Simulation summary

Formula	Symmetry	System	Method	Remark	Vacuum work function [eV]
AuEuAs (11-20) surface	P63/mmc	film thickness 6.6 Å	DFT (r2SCAN)	-	3.82
Bi3Pt2Mg8 (100) surface	Cmmm	film thickness 13.4 Å	hybrid DFT (HSE06)	-	3.79
WTa2ZrC4 (100) surface	I-4m2	film thickness 11.2 Å	hybrid DFT (HSE06)	-	3.35
CaBa5 (10-10) surface	P-62m	film thickness 12.8 Å	DFT (PBEsol)	doubtful: the cells may differ in a second way, such as a distortion that only some of them made, so their differences needn't come from the stated change	2.36
FeCo2Ni	P4mm	(110) surface, 3.5 Å film	BEEF-vdW	-	4.82
Pt2IrY3Mg3 (10-10) surface	P-62m	film thickness 18.9 Å	SG4	-	3.03
Ta2AlC	R3m	(11-20) surface, 7.7 Å film	r²SCAN+D3(BJ)-ATM+SOC	-	3.74
InBaGe (11-20) surface	P3m1	film thickness 9.1 Å	hybrid DFT (HSE06)	-	3.56
AlPd8	-	(001) film, about 8 Å thick, with gallium in place of the outermost aluminum	DFT (PBEsol)	-	5.12
InPt2Np2 (100) surface	P4/mbm	film thickness 7.6 Å	hybrid DFT (HSE06)	not the ground state	3.07
Ni2AuCuSn4	P-3m1	(10-10) surface, 7.0 Å film	r²SCAN+rVV10	-	4.32
WTiP2 (10-10) surface	P-3m1	film thickness 11.0 Å	HSEsol	-	4.69
CuPt2W (110) surface	P4/mmm	film thickness 3.9 Å	DFT (r2SCAN)	-	5.06
Sc3Te4 (001) surface	C2/m	film thickness 18.8 Å	DFT (r2SCAN)	-	4.61
Ag3MnSe4 (100) surface	I-42m	film thickness 8.8 Å	DFT (PBEsol)	-	5.24
Ti4W	P21/m	(001) surface, 6.9 Å film	DFT (r2SCAN)	-	3.28
MnNb4Ta3 (110) surface	P4/mmm	film thickness 11.3 Å	r²SCAN+rVV10	-	4.67
VWS4	Pmma	sheet, thickness 1 layer	r²SCAN+D3(BJ)	-	5.97
D019 AlNi3 (0001) surface	-	film thickness 8.1 Å	DFT (PBEsol)	-	5.00
Sc4GeS3	-	(100) film, about 8 Å thick, with yttrium in place of the outermost scandium	DFT (PBEsol)	-	3.06
ordered RuGe0.5Si0.5 (001) surface	P21	film thickness 14.3 Å	DFT (r2SCAN)	-	4.58
Ta3Nb2VC6	C2/m	(010) surface, 4.7 Å film	DFT (PBEsol)	-	4.15
AlAu4Pd (010) surface	Amm2	film thickness 6.0 Å	HISS+SOC	doubtful	4.78
MoTiNb2C4 (100) surface	I-4m2	film thickness 11.0 Å	SOGGA	-	3.81